First-principles data

| Compound | Symmetry | System | Method | Remark | Electron effective mass [m_0] |
|---|---|---|---|---|---|
| In₃Al₃P₄As₂ | P3m1 | +2% equibiaxial strain in (0001) | DFT (PBEsol) | - | 0.09 |
| C₂₂H₁₂O₂ | P1 | - | DFT (LDA) | - | 1.60 |
| Mg2In2Se3Te2 | P-3m1 | on the lattice of Mg2In2S3Te2 | rev-vdW-DF2 | - | 0.24 |
| Zn₅SnS₅Se | Pm | - | DFT (r2SCAN) | - | 0.37 |
| Pb₆H₁₈F₂N₂Pd | C2/m | - | rVV10 | - | 0.48 |
| CdPb₄SSe₄ | I4/m | at the lattice parameters of MgPb₄SSe₄ | DFT (PBEsol) | doubtful | 0.18 |
| Ag₃Zn₂F₇ | I4/mmm | at 4 GPa | DFT (PBEsol) | - | 0.39 |
| Mg₃Pb₃Se₅Te | P3m1 | - | hybrid DFT (HSE06) | - | 0.62 |